{"formula": "PaAlO₄", "sg": "I4₁/amd, tetragonal", "case": "temperature: 1200", "xc": "PET-MAD corrected by r²SCAN", "thermal expansion anisotropy (α_max − α_min along the cell axes) from 300 K to 1200 K in MD with a DFT-corrected potential [×10⁻⁶ K⁻¹]": 3.0, "magnitude of the mean linear thermal expansion coefficient from 300 to 1200 K [×10⁻⁶ K⁻¹]": 5.5}